Simulation summary

monoclinic GaAlBSb₃ (#9), P1 site ordering, fraction of unlike pairs = 71%; PBEsol; volume per atom 24.6 Å³/atom
rhombohedral lead scandium bismuth oxide Pb₂ScBiO₆ (#148), -0.75% strain applied along the [0001] axis; SevenNet-l3i5+D3(BJ) (machine-learned potential); energy relative to the unstrained structure 0.338 meV per atom; uniaxial stress (+ tensile, − compressive) -1.020 GPa